Compound; Symmetry; System; Functional; Remark; Result
HfO2; -; recoiling Hf atom, monoclinic baddeleyite structure, axes a < b < c, β = 99°, bonded to 7 O, 192-atom cell at 0 K, kicked along [-1 -0.09 0.02], 47° from pointing at a bonded neighbour, on a line that passes 0.8 Å from the O atom 3.5 Å ahead, one trajectory after a recoil of 51.4 eV; HSE06 on r2SCAN geometries; not checked against measurements; total formation energy of the relaxed residual defects 12.06 eV
regular Si atom (as a self-trapping site) near the interface of HfO2/SiO2 on Si(001) (model 2); -; 2.3 Å into the amorphous SiO2 from interface 3, the second interface of SiO2 with HfO2, at a site bonded to 4 O; r²SCAN; "one site in one model; shallow levels aren't counted"; q for all E_F within the Si band gap 0.00 e
chd* → cyclo[CH2CHCHCHCHCH]* + H* on Mo(110) at an F precoverage of 10.7 nm⁻²; -; 1.12 nm² cell, chd: 1,3-cyclohexadiene; rev-vdW-DF2; "this method missed its lab check on clean surfaces' barriers; the layer has a lower arrangement that the search missed; the layer rearranges into a higher form than its reference, and a lower one may exist"; transition-state destabilization relative to the clean surface, both energies referenced to the gas (positive = less stable) 0.45 eV
amorphous phase of In2O3; -; one He atom, at one cell's lowest site, centred 2.6 Å from the nearest atom of the undisturbed glass, closest contact He to O 2.62 Å; rev-vdW-DF2 on r2SCAN+rVV10 geometries; "not checked against measurements; a learned potential made the glass"; solution energy E_sol (gas-phase reference, negative = bound) 0.12 eV
a bilayer of PtSSe (S-Pt-Se from the bottom) on GaS in AbbA CbA stacking; -; sites lettered from the bottom, anions in capitals, strained to a common lattice; LDA; not checked against measurements; "VBM relative to the vacuum level above -5.260 eV; E_CBM − E_vac (top side) -4.300 eV"
In-Ga-Zn oxide (amorphous, 3:1:1 metal atomic ratio); -; "In atom (bonded to 6 O; to 5 O without the defect; 2.85 Å from the defect) at interstitial H (charge -1; as a hydroxyl; nearest metals In at 2.6 Å, Zn at 2.8 Å, In at 2.8 Å, In at 2.9 Å and In at 3.0 Å)"; r²SCAN; "such values missed their lab check, which had only other elements; a learned potential made the glass; it may ionize in a larger cell; metals trap two of the electrons, and in HSE06 such forms are almost never as stable as charge +1; includes a lasting rearrangement of the glass"; "C_Q(¹¹⁵In) -227 MHz; quadrupolar asymmetry parameter η_Q 0.76"
vacant O site near the amorphous Al2O3/monolayer WSe2 interface; -; 5.8 Å into the amorphous Al2O3 from interface 1, at a site bonded to 4 Al; HISS; "one site in one model; shallow levels aren't counted; a lower structure may be missing"; lowest-energy charge state throughout the monolayer WSe2 gap 2 e
the reaction Al(CH3CH(CH2)CH3)2(dmap)* → Al(CH3CH(CH2)CH3)(dmap)* + CH3CH(CH2)CH3* on Al/Cu-terminated θ-CuAl2(101); -; dmap: 1-dimethylamino-2-propoxide; optB88-vdW//rev-vdW-DF2; the same calculation in rev-vdW-DF2 missed its lab check; "intrinsic activation energy of the surface step, from the adsorbed reactant 0.98 eV; energy of the activated complex relative to the reactant in the gas phase -0.94 eV"
reaction Si3H8* → SiH3SiH2SiH2* + H* on Si-terminated MnP-type RhSi(011) (axes b < a < c) precovered with 4.4 PF3 per nm²; -; 1.58 nm² cell; RPBE//rev-vdW-DF2; "the saddle has no imaginary mode on a rigid slab; the clean surface was searched harder than the layer; it binds differently on the clean surface"; transition-state destabilization relative to the clean surface, both energies referenced to the gas (positive = less stable) 0.79 eV
the gas-phase dissociative ionization e⁻ + Mn(OH)(hfac) → Mn(hfac)⁺ + OH + 2 e⁻; -; hfac: hexafluoroacetylacetonato; B2GP-PLYP-D3(BJ)//ωB97X-D3(BJ); not checked against measurements; thermodynamic threshold energy at 0 K 11.39 eV
amorphous In-Ga oxide (In:Ga = 1:5); -; "O atom (bonded to 1 In and 3 Ga; to 1 In and 2 Ga without the defect; 2.65 Å from the defect) at interstitial H (charge -1; as a hydroxyl; nearest metals Ga at 2.6 Å, Ga at 2.7 Å, Ga at 2.8 Å, Ga at 2.9 Å and Ga at 3.0 Å)"; r²SCAN; "not checked against measurements; a learned potential made the glass; metals trap two of the electrons, and in HSE06 such forms are almost never as stable as charge +1; includes a lasting rearrangement of the glass; without the cell's charged background, about 0.2 eV higher per unit of positive charge; with the core hole its sign may differ"; "initial-state oxygen 1s core-electron binding energy minus its mean value in the film without defects 0.32 eV; initial-state chemical shift of the O 1s XPS binding energy from the same atom's defect-free value 0.46 eV"
alpha-Al2O3; R-3c; La on Al's site next to interstitial H, charge 0, spin 1/2, about C1 symmetry, nucleus: O with 4 Al at 1.87 to 1.97 Å and 1 H at 2.02 Å, 2.02 Å from the atom with the most spin; DD-PBE0 on HSE06 geometries; this charge is never the stable one; "isotropic ¹⁷O hyperfine constant A_iso -44.0 MHz; ¹⁷O dipolar hyperfine coupling T (A∥ = a_iso + 2T) -10.3 MHz; electric quadrupole interaction constant eQV_zz/h of O-17 2.34 MHz; Voronoi spin population of the atom 0.055 electrons"
monoclinic zirconium dioxide; P21/c; S-for-O substitution (SO), charge -1, spin 1/2, on the O site with 3 Zr at a mean 2.09 Å, about C1 symmetry, nucleus: Zr with 7 O at 2.06 to 2.30 Å, 5.63 Å from the atom with the most spin; r2SCAN on HSE06 geometries; not checked against measurements; quadrupolar coupling constant of ⁹¹Zr -24.8 MHz
intermediate in the aqueous cleavage of the In-As bond of In(OH)2(H2O)-AsH2 (a cluster model of InAs) by water; -; "1 further explicit water, in pure water, hydrolysis; at this point: with the bond whole and no new group other than water on the metal"; B3LYP-D4/C-PCM; -; In–As distance to the leaving group 2.816 Å
the reactant complex of the gas-phase oxidative addition MoCl4 + Cl2 → MoCl6; -; triplet; r2SCAN-D4//ωB97X-D3(BJ); not checked against measurements; enthalpy relative to the separated reactants at 298 K -15.6 kJ/mol
In-Ga-Zn oxide (amorphous, 1:3:2 metal atomic ratio); -; "O atom (bonded to 1 In and 2 Ga; 3.89 Å from the defect) at an O vacancy holding one H (charge -1; as H on metal; the missing O was bonded to 2 Ga and 1 Zn; nearest metals Ga at 1.6 Å, Zn at 1.7 Å, Ga at 1.9 Å, Ga at 2.9 Å and Zn at 3.4 Å)"; r²SCAN; "such values missed their lab check; a learned potential made the glass; it may ionize in a larger cell; metals trap two of the electrons, and in HSE06 such forms are almost never as stable as charge +1"; "electric quadrupole coupling constant C_Q of the O-17 nucleus -3.59 MHz; quadrupolar asymmetry parameter η_Q 0.21"